First-principles data

SrAl2Se4 (space group Cccm, orthorhombic), on the lattice of SrGa2Se4 by vdW-DF-cx => average electron effective mass 0.21 m_e